DFT results

| Crystal | Symmetry | Case | Functional | Density of states within about 0.4 eV of the Fermi energy [states/eV per atom] |
|---|---|---|---|---|
| Mg3Y3PtGa2 | P31m | neutral Y vacancy, 27-atom cell | r²SCAN | 0.715 |